Computed values

Crystal; Symmetry; Method; Average distance between Ag and its 12 nearest neighbours [angstrom]; Average distance between Au and its 12 nearest neighbours [angstrom]
Pt8AgAu; P2/m, monoclinic; PBEsol; 2.808; 2.807